DFT results

When Sb_Sn in Sn2Ca6NF [I4/mmm, no. 139] (sublattice concentration 1/6) is calculated with r2SCAN, the cell parameter a is 6.902 angstrom, the lattice parameter c is 9.791 angstrom, the average of the 12 shortest interatomic distances from the doping site is 3.482 angstrom and the change in average atomic volume is -0.312 %.

We ran HSE06 on SrZnOTe [Cmc21] and found that its cell parameter a is 4.267 angstrom, its length of lattice vector b is 13.94 angstrom, its lattice parameter c is 6.420 angstrom, its ρ is 5.159 g/cc, its average nearest-neighbor distance is 2.271 angstrom and its shortest nearest-neighbor distance is 1.955 angstrom.